BiSbSeTe2 (R3m), sheet, 3 layers by hybrid DFT (HSE06) (remark: doubtful) → EA 4.69 eV
ZnBaOS (Cmcm), (100) slab, 9.8 Å thick by optB88-vdW → theoretical minimum direct band gap 2.257 eV
Ni2Co (C2/m) by DFT-PBEsol → V/N 10.4 Å³ per atom
VTaC2 (P4/mmm) by SevenNet-0 (machine-learned potential) → shear modulus (VRH average) 106.0 GPa, E_VRH 287.0 GPa, elastic constant C11 454.9 GPa, elastic constant C12 308.2 GPa, elastic constant C13 166.3 GPa, elastic constant C33 783.5 GPa